First-principles data

gaseous MnO3, name: manganese trioxide by ωB97M-V//ωB97X-D3(BJ) -> Mn 3d share of the extra electron's orbital in the relaxed anion 73 %, O 2p share of the extra electron's orbital in the relaxed anion 13 %, Mn 4s share of the extra electron's orbital in the relaxed anion 13 %, root-mean-square radius of the extra electron's orbital in the relaxed anion 1.1 Å
gaseous Mn(MeCp)(CO), name: carbonyl(methylcyclopentadienyl)manganese by ωB97M-V//ωB97X-D3(BJ) (remark: spin-contaminated) -> Mn 3d share of the extra electron's orbital in the relaxed anion 38 %, C 2p share of the extra electron's orbital in the relaxed anion 36 %, O 2p share of the extra electron's orbital in the relaxed anion 20 %, share of the extra electron's orbital in the relaxed anion that lies outside the free atoms' occupied shells 5 %, root-mean-square radius of the extra electron's orbital in the relaxed anion 1.7 Å
gaseous MnI2, name: manganese diiodide by ωB97M-V//ωB97X-D3(BJ) -> Mn 3d share of the extra electron's orbital in the relaxed anion 55 %, Mn 4s share of the extra electron's orbital in the relaxed anion 41 %, root-mean-square radius of the extra electron's orbital in the relaxed anion 1.7 Å
gaseous Mn2(CO)10, name: dimanganese decacarbonyl by ωB97M-V//ωB97X-D3(BJ) -> Mn 3d share of the extra electron's orbital in the relaxed anion 45 %, C 2p share of the extra electron's orbital in the relaxed anion 27 %, O 2p share of the extra electron's orbital in the relaxed anion 13 %, C 2s share of the extra electron's orbital in the relaxed anion 9 %, share of the extra electron's orbital in the relaxed anion that lies outside the free atoms' occupied shells 6 %, root-mean-square radius of the extra electron's orbital in the relaxed anion 2.3 Å